With r2SCAN-L, we obtain for TlCu3S2 (C2/m) a calculated VBM–CBM gap of 0.5 eV.
With HSE06, we obtain for the (100) face of Cs2CuBrCl6 (I4/mmm, No. 139) (7.5-Å-thick slab) a calculated VBM–CBM gap of 1.8 eV.
Calculations on the (0001) face of rhombohedral In2O3 (7.3-Å-thick slab) with HSE06 yield a calculated VBM–CBM gap of 3.0 eV. Experimentally, bulk In2O3 (corundum (α), R-3c) has an optical gap of 3.7 eV.
Calculations on RuCoAl2 (Cmmm, No. 65) with HSE06 yield a calculated VBM–CBM gap of 0.0 eV.
Calculations on the (010) surface of Mg3Zn3S5Se (Cm) (5.9 Å film) with HSE06 yield a calculated VBM–CBM gap of 3.7 eV.
Calculations on a (100) surface slab of NbPd (slab thickness of about 9 Å, indexed in the ordered cell, Nb atoms nearest the surface replaced with Hf) with HSE06 yield a calculated VBM–CBM gap of 0.0 eV.
Calculations on the (11-20) surface of Na4HgP2 (R-3m) (5.0 Å film) with PBEsol yield a calculated VBM–CBM gap of 0.8 eV.
With HSE06, we obtain for a (001) surface slab of Zn3In (thickness ~8 Å, Pb replacing the outermost In atoms) a calculated VBM–CBM gap of 0.0 eV.
With HSE06, we obtain for the (100) surface of BaMnIrAs2 (I-4m2) (5.9 Å film) (remark: not the ground state) a calculated VBM–CBM gap of 0.0 eV.
With MVS, we obtain for the (0001) surface of Ag6Al (R-3) (9.3 Å film) a calculated VBM–CBM gap of 0.0 eV.
Calculations on YSc2In2N5 (C2/m, No. 12) with SCAN yield a calculated VBM–CBM gap of 1.8 eV.
With r²SCAN, we obtain for the (100) face of MnCo4Ni8 (C2/m, No. 12) (7.8-Å-thick slab) a calculated VBM–CBM gap of 0.0 eV.
With HSE06, we obtain for Au2Ag4In3Sn (Amm2) a calculated VBM–CBM gap of 0.0 eV.
With HISS, we obtain for the (100) face of V3Ga2 (P4/mbm, No. 127) (13.0-Å-thick slab) a calculated VBM–CBM gap of 0.0 eV.
Calculations on a 2D form of NiTa2F12 (P-1, No. 2) (thickness of 2 layers) with HSE03 yield a calculated VBM–CBM gap of 6.0 eV.
Calculations on a (100) surface slab of CaMg2Cu4 (slab thickness of about 8 Å, indexed in the ordered cell, Cu atoms nearest the surface replaced with Au) with HSE06 yield a calculated VBM–CBM gap of 0.0 eV.
Calculations on the (110) face of Zr2NbBi (P4/mmm, No. 123) (7.8-Å-thick slab) with HSE06 yield a calculated VBM–CBM gap of 0.0 eV.
With r2SCAN+rVV10, we obtain for the (100) surface of Sr2CuCrO3S (P4/nmm) (5.8 Å film) a calculated VBM–CBM gap of 0.9 eV.
With HSE06, we obtain for ScPdAg (Cmcm, No. 63) a calculated VBM–CBM gap of 0.0 eV.
With LDA, we obtain for the (110) face of Ta2WC3 (I4/mmm, No. 139) (8.8-Å-thick slab) a calculated VBM–CBM gap of 0.0 eV.
Calculations on Ti4SnN2O (Amm2, No. 38) with PBEsol yield a calculated VBM–CBM gap of 0.0 eV.
With HSE06, we obtain for CrSi2 (Fddd) a calculated VBM–CBM gap of 0.7 eV. In the lab, CrSi2 (C40 hexagonal, P6222) shows a band gap of 0.35 eV (indirect).
Calculations on the (100) face of Pd2Ge (I4/mmm, No. 139) (13.9-Å-thick slab) with HSE06 yield a calculated VBM–CBM gap of 0.0 eV.
With PBEsol, we obtain for RbKCu2H4 (F-43m) (remark: doubtful: the cell's symmetry or starting geometry may have kept it from a lower structure) a calculated VBM–CBM gap of 2.2 eV.